DFT results

Compound  Space group  System  Theory  Remark  Result
pristine TiN (100) facet  -  surface Ti atom (bonded to 5 N, and to C of the adsorbate; 0.1 Å below the adsorbate-free surface's top heavy atom; one of 2 alike) beside intact adsorbed AlMe3, surface coverage 0.86 nm⁻²  r²SCAN on r²SCAN+rVV10 geometries  -  Bader charge of Ti (ground state) 1.82 e; Bader charge of Ti (with the core hole, counting its charge) 1.44 e
anatase TiO2  I41/amd  vacancy of Ti, charge -4, atom: Ti with 6 O at 1.80 to 2.17 Å, 2.9 Å from the defect  r2SCAN meta-GGA  -  Bader charge of Ti (ground state) 2.29 e; change in the Bader charge of Ti (from the perfect crystal) -0.04 e
bare C54-TiSi2(001)  -  surface Ti atom (bonded to H and 8 Si, and to Si of the adsorbate; 0.1 Å above the adsorbate-free surface's top heavy atom; one of 3 alike) beside intact adsorbed Si2H6, coverage 0.64 per nm²  r²SCAN on r²SCAN+rVV10 geometries  the thin slab distorts; the surface is metastable, as it has a lower form; partly dissociated, with a bond stretched by over 18%; at best metastable, as a reacted form is lower  Bader charge of Ti (ground state) 1.31 e; Bader charge of Ti (with the core hole, counting its charge) 0.91 e; range of the initial-state Ti 2p3/2 shifts over the like atoms (highest less lowest) 0.31 eV